* amorphous multicomponent oxide with In, Ga and Zn cations in a mole ratio of 2:1:3, 90 O atoms, undefected host, quenched structure no. 6: r2SCAN meta-GGA (remark: such values missed their lab check; a learned potential made the glass) avg. ¹⁷O QCC magnitude (C_Q, all sites) 3.06 MHz, ⟨abs(C_Q)⟩ of ¹⁷O over the 22 sites with 3 metal–O bonds each 4.63 MHz, ⟨abs(C_Q)⟩ of ¹⁷O over the 65 sites with 4 metal–O bonds each 2.58 MHz, ⟨abs(C_Q)⟩ of ¹⁷O over the 3 sites with 5 metal–O bonds each 1.87 MHz